Calculated properties

Crystal, Symmetry, Functional, Remark, ΔH_f [eV atom⁻¹]
Mo3Nb2Ti, "P4/mmm, No. 123", r2SCAN+SOC, doubtful: it includes the strain energy of another functional's geometry, -0.09